[harmonic transition-state theory on RPBE//rev-vdW-DF2] Ir(CO)3* → Ir(CO)2* + CO* on Ir(100): decadic logarithm of the forward rate coefficient in s⁻¹ at 200 °C = 13.0, decadic logarithm of the forward rate coefficient in s⁻¹ at 300 °C = 13.1, decadic logarithm of the forward rate coefficient in s⁻¹ at 400 °C = 13.1, common logarithm of the rate constant of the back reaction in s⁻¹ per site, at 300 °C and unit coverages = 7.9
[harmonic transition-state theory on RPBE//rev-vdW-DF2] reaction Mo((CH3)3CN)2(N(CH3)2)* → Mo((CH3)3CN)(N(CH3)2)* + (CH3)3CN* on Si-terminated Mo5Si3(110) (remark: a ligand is bound by another atom than usual): common logarithm of the rate constant of the back reaction in s⁻¹ per site, at 300 °C and unit coverages = 1.6
[HSE06 on r2SCAN geometries] an extra Ru atom in amorphous MgAl2O4, charge +4, Fermi level at mid-gap, mean over cells' lowest sites (remark: not checked against measurements; a learned potential made the glass): E_sol vs. isolated Ru atom = 0.32 eV
[RPBE//rev-vdW-DF2] reaction (MeCp)* → cyclo[C(CH2)CHCHCHCH]* + H* on Si-terminated ZrSi2(021) (axes c < a < b) (remark: not checked against measurements): ΔE_rxn (species adsorbed separately) = -0.27 eV
[optB88-vdW//rev-vdW-DF2] reaction Ru(Me-amd)2(CO)2* → Ru(CH3NC(CH3)NCH2)(Me-amd)(CO)2* + H* on Ru(0001) precovered with 7.5 O per nm², 1.59 nm² cell, Me-amd: N,N'-dimethylacetamidinate (remark: the same calculation in rev-vdW-DF2 missed its lab check on clean surfaces' barriers; the clean surface was searched harder than the layer): coverage-induced shift of the transition-state energy from its clean-surface value, both relative to the gas phase = 1.21 eV
[harmonic transition-state theory on rev-vdW-DF2] reaction AlH2(Cp)* → AlH(Cp)* + H* on Al/Cu-terminated θ-CuAl2(101) (remark: this method missed its lab check on barriers; an earlier saddle may be higher): decadic logarithm of the forward rate coefficient in s⁻¹ at 200 °C = 11.3, decadic logarithm of the forward rate coefficient in s⁻¹ at 300 °C = 11.4, decadic logarithm of the forward rate coefficient in s⁻¹ at 400 °C = 11.5, common logarithm of the rate constant of the back reaction in s⁻¹ per site, at 300 °C and unit coverages = 8.9, log10 γ at 300 °C, γ = reaction probability per gas-surface collision = 0.0
[HISS] dangling bond on a Si atom back-bonded to three Si atoms, with F added, near the interface between HfSiO4 and Si(001), depth 0.7 Å in the Si, upper (001) face against HfSiO4, interface 1 (remark: one site in one model; the site was built around H, so may be tight; a lower structure may be missing; not checked against measurements): energy released on binding a free F atom, with the defect in charge state 0 both before and after = 5.59 eV, energy required to remove F as a free atom with EF at the top of the Si valence band = 5.35 eV, dissociation energy to release a free F atom with the Fermi level at midgap of Si (positive if bound) = 5.59 eV, dissociation energy to release a free F atom with the Fermi level at the CBM of Si (positive if bound) = 5.48 eV
[r2SCAN ΔSCF on r2SCAN+rVV10 geometries] bare W(110), C atom (bonded to H, 2 C and Zr, and to W of the surface; one of 2 alike) of intact adsorbed ZrCp(NMe2)3, coverage 0.88 per nm² (remark: its lab check passed, but had no case like this; partly dissociated, with a bond stretched by over 18%): C 1s BE (vs. EF, one-point calibration to experiment) = 284.15 eV
[ωB97M-V/SMD//B3LYP-D4] aqueous cleavage of the Si-O bond of Si(OH)3-OC(O)CH3 (a cluster model of deposited SiO2) by acid hydrolysis with H3O⁺, plus 3 explicit H2O, etchant conc. 1 M, proceeding associatively (remark: this method missed its lab check; probably too high, as the hydronium must stay beside the bond): electronic complexation energy (reactant complex minus separated reactants) = -43.0 kJ/mol, electronic energy of transition state 1 (silicon–oxygen bond formation) referenced to the infinitely separated reactants = -18.8 kJ/mol, Eel(adduct intermediate) − Eel(separated reactants) = -32.1 kJ/mol, E_elec(TS2, Si–O breaking and H transfer) − E_elec(separated reactants) = -24.3 kJ/mol, electronic energy of the post-reactive complex measured from the reactants at infinite separation = -55.4 kJ/mol
[r2SCAN+rVV10] (110) face of silicon with one hydrogen atom chemisorbed on each outermost atom, band of the rock of CH3 bonded to Si (the 3rd highest in wavenumber of 3 such; one mode per cell) at the reacting site after the step Si-H* + SiMe3(NMe2) → Si-SiMe3* + HNMe2, cell area 1.3 nm² (remark: the product may have lower forms): vibrational frequency in the harmonic approximation = 679 1/cm, harmonic frequency ω of the deuterated analog (D for H) = 509 1/cm
[ωB97M-V//ωB97X-D3(BJ)] gas-phase dissociation NbO(OH)(OiPr)2⁻ → NbO(OH)(OiPr) + OiPr⁻ (remark: not checked against measurements): energy of dissociation at 0 K = 3.02 eV
[HSE06 on r2SCAN geometries] a-InGaZnO (In:Ga:Zn = 2:1:2), O atom (bonded to 1 In, 1 Ga and 2 Zn; 3.72 Å from the defect) at interstitial H (charge +1; as a hydroxyl; nearest metals Zn at 2.3 Å, Ga at 2.5 Å, Zn at 2.5 Å, In at 2.7 Å and Ga at 2.9 Å) (remark: such values missed their lab check; a learned potential made the glass): ¹⁷O NMR quadrupolar coupling parameter C_Q = 1.35 MHz